Simulation summary

hexagonal AlTi2N (space group P63/mmc), vacancy-mediated Cr diffusion, on Al's site, paired with a vacancy of Al by PBEsol on r²SCAN geometries (remark: the same calculation in r2SCAN missed its lab check) → activation energy of diffusion at a fixed vacancy concentration 0.89 eV
cubic zirconium(IV) carbide (space group Fm-3m), vacancy-mediated Nb diffusion, on Zr's site, paired with a vacancy of Zr by optB86b-vdW on r²SCAN geometries (remark: the same calculation in r2SCAN missed its lab check; a lower path may be missing; may be too low, as another hop didn't converge) → activation energy of diffusion at a fixed vacancy concentration 5.03 eV
cubic ruthenium monoaluminide (space group Pm-3m), vacancy-mediated Ga diffusion, on Ru's site, paired with a vacancy of Ru by RPBE on r²SCAN geometries (remark: the same calculation in r2SCAN missed its lab check; an upper bound) → activation energy of diffusion at a fixed vacancy concentration 2.02 eV
cubic nickel disilicide (space group Fm-3m), vacancy-mediated Bi diffusion, on Si's site, paired with a vacancy of Si by DFT (r2SCAN) (remark: this method missed its lab check; an upper bound) → activation energy of diffusion at a fixed vacancy concentration 0.70 eV
hexagonal tungsten monocarbide (space group P-6m2), vacancy-mediated Y diffusion, on W's site, paired with a vacancy of W by RPBE on r²SCAN geometries (remark: the same calculation in r2SCAN missed its lab check; may not be converged with the cell's size) → activation energy of diffusion at a fixed vacancy concentration 2.76 eV
hexagonal tantalum disilicide (space group P6222), vacancy-mediated Os diffusion, on Ta's site, paired with a vacancy of Ta by optB86b-vdW on r²SCAN geometries (remark: the same calculation in r2SCAN missed its lab check; an upper bound) → activation energy of diffusion at a fixed vacancy concentration 5.34 eV
trigonal niobium subnitride (space group P-31m), vacancy-mediated Pd diffusion, on Nb's site, paired with a vacancy of Nb by DFT (r2SCAN) (remark: this method missed its lab check) → activation energy of diffusion at a fixed vacancy concentration 2.88 eV
cubic AlOs (space group Pm-3m), vacancy-mediated In diffusion, on Os's site, paired with a vacancy of Os by RPBE on r²SCAN geometries (remark: the same calculation in r2SCAN missed its lab check; an upper bound) → activation energy of diffusion at a fixed vacancy concentration 2.64 eV
cubic ruthenium monosilicide (space group Pm-3m), vacancy-mediated Li diffusion, on Si's site, paired with a vacancy of Si by RPBE on r²SCAN geometries (remark: the same calculation in r2SCAN missed its lab check; may not be converged with the cell's size) → activation energy of diffusion at a fixed vacancy concentration 2.41 eV
IrSi (space group Pnma), Ag migration by the vacancy mechanism, on Si's site, paired with a vacancy of Si, axes b < a < c by PBEsol on r²SCAN geometries (remark: the same calculation in r2SCAN missed its lab check) → activation energy of diffusion at a fixed vacancy concentration 0.68 eV
tetragonal iridium(IV) oxide (space group P42/mnm), vacancy-mediated Sn diffusion, on Ir's site, paired with a vacancy of Ir by optB86b-vdW on r²SCAN geometries (remark: the same calculation in r2SCAN missed its lab check; a structure wasn't relaxed in its final electronic state) → activation energy of diffusion at a fixed vacancy concentration 4.54 eV
cubic tantalum(IV) carbide (space group Fm-3m), vacancy-mediated Pd diffusion, on C's site, paired with a vacancy of C by DFT (r2SCAN) (remark: this method missed its lab check) → activation energy of diffusion at a fixed vacancy concentration 3.21 eV